Q: What does PBEsol on r²SCAN+rVV10 geometries give for a free-standing (101) film of 6 cation layers cut from tetragonal (P42/nmc) Hf0.5Zr0.5O2 (indexed on a 3.6 × 3.6 × 5.2 Å cell, Hf and Zr in alternate planes, with 2 H2O taken up on each face per 45 Å² cell) (remark: the same calculation in r2SCAN+rVV10 missed its lab check)?
A: The surface energy per unit area (mean of both faces, relative to the crystal and free H2O at 0 K) is 0.28 J m⁻² and the reaction energy per H2O taken up by the bare film (negative if exothermic) is -1.321 eV.